Calculations on an O atom (bonded to 1 In, 1 Ga and 1 Zn; 2.78 Å from the defect) at an O vacancy holding one H (charge -1; as H on metal; the missing O was bonded to 1 In, 2 Ga and 1 Zn; nearest metals Ga at 1.8 Å, In at 2.5 Å, Ga at 2.5 Å, Zn at 2.7 Å and Zn at 2.9 Å) in low-density a-InGaZnO₄ model with ρ = 5.53 g·cm⁻³ with DFT-r2SCAN (remark: not checked against measurements; a learned potential made the glass; it may ionize in a larger cell; metals trap two of the electrons, and in HSE06 such forms are almost never as stable as charge +1; includes a lasting rearrangement of the glass; without the cell's charged background, about 0.2 eV higher per unit of positive charge; with the core hole its sign may differ) yield an initial-state O 1s core-level binding energy shift relative to the O average in the defect-free film of 0.07 eV and an initial-state O 1s core-level binding energy shift relative to the same atom in the defect-free structure of 0.35 eV.